DFT results

According to CCSD(T)//ωB97X-D3(BJ), the gas-phase reaction e + RhF3 → RhF2 + F⁺ + 2e (remark: not checked against measurements) has a 0 K thermochemical threshold energy of 19.84 eV.

According to r2SCAN+rVV10, H-adsorbed β-Ga2O3(010) (rearranged, initially bare, 2.9 atoms/nm²) (1.37 nm² slab cell) (remark: a rebuilt layer, which a real surface needn't reach; from a provisional projection) has an initial mean ICOHP of intact O–Ga backbonds, surface O later bonded to 1 added H of -5.81 eV and an average O-Ga back-bond ICOHP after surface modification (unbroken bonds, surface O with 1 added H) of -5.40 eV.

At the transition-state theory on optB88-vdW//r2SCAN+rVV10 level, bis(cyclopentadienyl)dihydridomolybdenum adsorbed on a full inhibitor layer of aniline (bound by aniline + OH* → C6H6N* + H2O; 4.5 per nm²) on a-Al2O3 (7.2 OH/nm²) (in-plane cell area 1.11 nm², pressure of the gas 10 Pa) (remark: not checked against measurements; one patch of a glass that a learned potential made; the slab has a lower form; with estimated vibrations) shows a log10 of the equilibrium fractional coverage by the intact molecule at 250 °C, ignoring reactions of -7.8.

According to r2SCAN on r2SCAN+rVV10 geometries, a surface Zn atom (bonded to 3 O, and to As of the adsorbate; 1.6 Å below the adsorbate-free surface's top heavy atom) beside intact adsorbed AsH3 on pristine am-InGaZnO4 surface (θ = 0.86 nm⁻²) (remark: one small patch, and a learned potential made the glass) has a ground-state q_Bader(Zn) of 1.18 e and a Bader charge on Zn in the core-hole state, including the charge of the hole of 1.74 e.

According to HSE06 + transition-state theory with a kT/h prefactor, an O vacancy near the interface of amorphous Al2O3 on amorphous In3GaZn2O8 (0.4 Å into the amorphous Al2O3 from interface 1, total charge +2, reaction: H in the O vacancy + H on a nearby anion → the vacancy + H2) (remark: one path at one site in one model; may include a change elsewhere in the stack; not checked against measurements) has a log10 of the ZPE-corrected forward rate constant in s⁻¹ at 125 °C of 0.3, a log10 of the ZPE-corrected forward rate constant in s⁻¹ at 400 °C of 5.7, a log10(k_reverse [s⁻¹]) at 125 °C, incl. ZPE of -2.6 and a log10(k_reverse [s⁻¹]) at 400 °C, incl. ZPE of 4.0.

According to HSE, the (P_Si–V_Si) defect complex in 4H-silicon carbide in P63mc (4H polytype, charge 0, spin 3/2, on the hexagonal site of Si and the quasi-cubic site of Si, about Cs symmetry, nucleus: C with 3 Si at 1.84 Å, 3.38 Å from the atom with the most spin, mean of 2 alike) has a smallest-magnitude principal value of the ¹³C hyperfine tensor of 24.5 MHz, a principal ¹³C hyperfine coupling constant of intermediate magnitude of 24.5 MHz, an A(¹³C) principal value (largest in magnitude) of 81.1 MHz and a core spin-polarisation contribution to the ¹³C Fermi contact term of -21.6 MHz.

At the r2SCAN+rVV10 with PBEsol's Born charges and ε∞ level, perovskite-phase LaScO3 (+2% biaxial strain in the (110) film plane, Pnma symmetry, pseudocubic axes a ≤ b, one domain, cell shape and volume fixed, 0 K) (remark: not checked against measurements) shows an effective out-of-plane k value over ±1 MV/cm of 30.9, an out-of-plane induced polarization at 1 MV/cm of 2.65 μC cm⁻² and a capacitive energy density at 1 MV/cm (E ⊥ film plane) of 1.32 J/cm³.

At the PBE0-D3(BJ)//ωB97X-D3(BJ) level, the reactant complex of the gas-phase reaction Ru(chd)(CO)2 + Si(OH)3(Si(OH)3) → Ru(Si(OH)3)2(chd)(CO)2 (singlet; second reactant: a molecular model of an oxygen vacancy, which is an Si-Si bond; surface modeled: silica; chd: 1,3-cyclohexadiene) (remark: not checked against measurements) shows a relative enthalpy ΔH at 298 K (isolated reactants taken as zero) of -70.1 kJ mol⁻¹.